Simulation summary

Compound; Symmetry; Method; Longitudinal speed of sound in a polycrystal [km/s]; Transverse speed of sound in a polycrystal [km/s]; Elastic Debye temperature [K]
BaNi2Si2; C2/m; PBEsol; 4.807; 2.794; 345.6
MgRa₂SeO₆; Fm3̄m; PET-MAD-S 1.6 (machine-learned potential); 5.336; 3.231; 450.5